{"compound": "Cs3EuAs2O8", "space_group": "#11", "method": "r2SCAN", "Cs 5p PDOS per atom integrated over occupied states": 5.9, "occupied Cs 5p band center relative to the valence band maximum [eV]": -6.63, "Eu 5d PDOS per atom integrated over occupied states": 1.2, "occupied Eu 5d band center relative to the valence band maximum [eV]": -3.17, "Eu 4f PDOS per atom integrated over occupied states": 6.2, "occupied Eu 4f band center relative to the valence band maximum [eV]": -0.81}
{"compound": "AgCuLa", "space_group": "#12", "method": "r2SCAN", "formation energy per atom [eV per atom]": -0.23}